Computed values

crystal & space group & case & theory & remark & result \\
\hline
pyrite-type PbO$_2$ & - & Pb-site Sc, 1 of 8 replaced & GGA-PBEsol & - & calculated gap between filled and empty levels 0.000 eV \\
Ga5 Ge1 & No. 65 & - & GGA-PBEsol & - & formation energy 0.1 eV per atom \\
Ni & No. 166 & neutral interstitial H, 27-site supercell, all Δμ = 0 relative to the elemental phases & PET-OMat-S (machine-learned potential) & - & formation energy 0.0 eV \\
Fe2 Ni1 W1 (1 0 0) & No. 119 & film thickness 7.2 Å & r2SCAN+rVV10 & doubtful: it includes the strain energy of another functional's geometry & surface energy 3.2 J/m² \\